Calculations on β-O (space group R-3m) (-1% biaxial strain in the (0001) plane) with HSE06+D3 yield a me* of 2.58 m_e.
With r2SCAN, we obtain for Hf2SiGeO8 (space group Pmma) a me* of 0.46 m_e.
With PBEsol, we obtain for post-perovskite CaPtO3 (under +2.25% shear between [100] and [010]) a me* of 1.03 m_e.
Calculations on orthorhombic-I hafnium oxide (under +1.5% shear between [001] and [010]) with r2SCAN yield a me* of 1.19 m_e.